Computed values

formula & case & theory & remark & result \\
\hline
aminated monoclinic HfO2(001), with 3.8 bridging NH2 and 3.8 bridging OH per nm² & N atom (bonded to 2 C and Hf; one of 3 alike) of intact adsorbed Hf(NMe2)4, coverage 0.95 per nm² & HSE06 ΔSCF on r2SCAN+rVV10 geometries & not checked against measurements; the surface is metastable, as it has a lower form; at best metastable, as a reacted form is lower & N 1s CLS vs. the N site with one Hf and 2 C as bonded neighbours in gas-phase TDMAHf -1.08 eV \\
OH-terminated α-cristobalite SiO₂(101), 4.9 single SiOH/nm² & reaction O-Fe(iPr-amd)* + H2S → O-Fe(SH)* + HiPr-amd (co-reactant's ligand exchange; following O-H* + Fe(iPr-amd)2 → O-Fe(iPr-amd)* + HiPr-amd; the grafted Fe is bonded to one O and one OH of the surface; iPr-amd = N,N'-diisopropylacetamidinato), 1.63 nm² cell & HSE06-D3(BJ)//r2SCAN+rVV10 & r2SCAN+rVV10 missed its lab check on barriers & Ea (relative to the adsorbed state) 0.23 eV; relative energy of the transition state (zero = separated reactants) -0.40 eV; reverse barrier from the adsorbed products 1.23 eV; Ea,overall incl. desorption (largest energy increase from any state to a later one) 1.91 eV \\
antimony at the (10-11)[1-210] symmetric tilt grain boundary in hcp ruthenium & one solute atom per 0.66 nm² & r²SCAN & this method missed its lab check & segregation energy at the most stable site, relative to a substitutional site in bulk Ru (negative = favorable segregation) -0.31 eV \\
second TS of Sc-O bond breaking in the Sc-silicate model cluster Sc(OH)₂(H₂O)-OSi(OH)₃ by HCl in aqueous solution & 3 further explicit waters, etchant at 1 mol/L, its parts already together, a path on which the metal first binds the new group; at this point: 2 H transfers & B3LYP-D4/C-PCM & - & Sc–O distance to the leaving group 2.240 Å; absolute value of the imaginary frequency 754 cm-1 \\